Calculated properties

crystal; space group; system; method; remark; result
tetragonal Ba4LaMg5 (110) surface; P4/mmm; 11.8 Å film; SevenNet-0 (machine-learned potential); -; surface energy 0.17 J/m2
tetragonal Ga6HfZr; P4/mmm; -; HSE06 hybrid DFT; -; density of states within about 0.4 eV of the Fermi level 0.339 states/eV per atom
Mn4LiCo7Si4; Fd-3m; far pair; r2SCAN meta-GGA; doubtful; interaction energy of the pair (negative for attraction) -0.282 eV
rhombohedral Sc2Y3; R-3m; -; r²SCAN+SOC; doubtful: it includes the strain energy of another functional's geometry; formation energy 0.09 eV/atom
tetragonal Mo2NiRh (100) surface; I4/mmm; 5.6 Å film; MACE-MPA-0 (machine-learned potential); -; surface energy 2.52 J/m2
monoclinic Pd8PtTe6; Cm; close pair; HSE06 hybrid DFT; doubtful: it includes the strain energy of another functional's geometry; interaction energy of the pair (negative for attraction) 0.118 eV
Ba6Au2Al; Fmmm; neutral Au interstitial, 27-atom cell; r2SCAN meta-GGA; -; density of states within about 0.4 eV of the Fermi level 0.814 states/eV per atom
cubic molybdenum (Mo); Im-3m; -; revTPSS; -; density of states within about 0.4 eV of the Fermi level 0.627 states/eV per atom